Computed values

compound  symmetry  method  shear modulus [GPa]  Young's modulus [GPa]  Poisson ratio  density [g/cm³]  hydrostatic bulk modulus [GPa]  universal anisotropy index
Co2 Cu1 Ge1  I4/mmm  r2SCAN meta-GGA  79.0  205  0.30  9.28  171  1.7
LaIrGe2  Cmcm  r2SCAN meta-GGA  43.4  115  0.33  9.48  112  0.25
Bi3 C2 Sc9  P3̄m1  r2SCAN meta-GGA  45.5  116  0.27  6.15  83.8  0.46
CsGd2Ag3Te5  Cmcm  r2SCAN+rVV10  19.3  49.6  0.28  6.82  37.6  0.28
Ir2 La1 Pt1 Y2 Zn3  Amm2  r2SCAN meta-GGA  37.4  101  0.35  10.2  110  0.47
Cu2 La1 Rh1  Pmmn  r2SCAN meta-GGA  27.8  76.1  0.37  8.60  93.6  0.69
rock-salt NdBi  -  r2SCAN+rVV10  34.2  85.5  0.25  8.66  57.2  1.6
C₄H₁₀N₁₆O₈  P1̄  r2SCAN+rVV10  8.7  23.1  0.33  1.94  19.4  7.1
La2Zn2Ga  C2/m  r2SCAN meta-GGA  25.3  65.5  0.29  6.49  52.2  1.1
As1 Ir1 P1  P2₁  r2SCAN meta-GGA  126  309  0.22  10  186  0.40
As2 O6 Sr1  P3̄1m  r2SCAN meta-GGA  65.7  168  0.28  4.93  117  1.4
Cu3 Fe4 O12 Tb1  Im3̄  r2SCAN+U  103  266  0.29  6.35  212  0.00
Ir1 Ta1 Te4  Cm  r2SCAN+rVV10  19.1  49.2  0.29  9.12  31.7  7.0
Br1 Cs1 F1  I4/mmm  r2SCAN+rVV10  8.7  23.2  0.33  4.31  22.5  2.2
Pd2 S4 U1  I4₁/a  r2SCAN meta-GGA  25.1  69.4  0.38  7.02  95.0  2.6
CrV3O10  P-4m2  r2SCAN+U+rVV10  40.9  103  0.26  3.53  52.3  2.3